orthorhombic ZnGa2O4 (space group Imma, #74) / r²SCAN / calculated density: 6.22 g/cm^3 / decomposition energy (negative if stable): 57 meV atom⁻¹ / cohesive energy Ec: 4.60 eV/atom [experiment: ZnGa2O4 (spinel, Fd-3m): density 6.08 g/cm³ (X-ray density)]
monoclinic PbZnGeO4 (space group Cc, #9) / HSE06 / theoretical smallest direct gap: 4.83 eV